{"compound": "NbTa₂N₃", "space_group": "P6̄", "system": "Bi substituting for Ta (Bi_Ta) (3-fold site), x_Bi = 16.7%", "method": "GGA-PBE", "density of states within about 0.4 eV of the Fermi energy [states/eV per atom]": 0.231}
{"compound": "Cu₃Mn₉C₂N", "space_group": "P3̄m1", "method": "PET-OMat-S (machine-learned potential)", "bulk modulus B [GPa]": 76}